Computed values

formula, space group, system, functional, result
CdMg₃Na₄H₁₂, "P1̄, No. 2", -, r²SCAN, formation energy -0.2 eV per atom
calcium metavanadate, "C2/m, No. 12", -, HSE06, calculated direct gap E_g^dir 4.53 eV
rock-salt MgS, Fm-3m, -, G0W0 from r²SCAN, calculated lowest direct G₀W₀ quasiparticle gap including SOC 5.80 eV; calculated minimum direct gap minus fundamental gap from G0W0 with spin-orbit coupling 0.94 eV
HfNa₂Te₃, "C2/m, No. 12", "(131) surface plane, slab: large", r²SCAN+rVV10, CO adsorption energy with the functional used in this calculation -0.96 eV; H₂O adsorption energy with the functional used in this calculation -1.01 eV; E_ads(CO) − E_ads(H₂O) with this run's functional 0.05 eV
Co₁₂Sr₁₈O₃₅, "P1, No. 1", -, r²SCAN+U, mean atomic volume 14 Å^3/atom
CuPt-type GaSb₀.₅As₀.₅, -, (112̄0) surface plane, r²SCAN+rVV10, surface energy γ 0.7 J m⁻²
bismuth monotelluride, "Fm3̄m, No. 225", -, r²SCAN+rVV10, magnetic moment per atom 0.0 μB per atom
Ba2SrAl2As2P2, C2/c, -, r²SCAN, calculated direct gap E_g^dir 1.47 eV
ZnS2, Pa-3, -, r²SCAN, r2SCAN-calculated ε_inf 7.52
CdPt₃, "Pm3̄m, No. 221", (211) surface plane, r²SCAN, work function φ 5.0 eV
Ta₈CsSi₈N₂₀, "P6̄m2, No. 187", -, r²SCAN+rVV10, area-averaged γ of the equilibrium crystal shape (ECS) 0.78 J m⁻²; relative area of the most exposed facet family in the Wulff construction 78 %; flatness of the minimum-surface-energy crystal shape 6.53; crystal elongation from the Wulff construction 1; sphericity (Wulff construction) 0.54; E_f of a 5 nm nanoparticle -1.186 eV per atom
Pd₄CdHgTe₁₂, "P1̄, No. 2", -, r²SCAN+rVV10, modulus of rigidity 22 GPa; Young modulus 59 GPa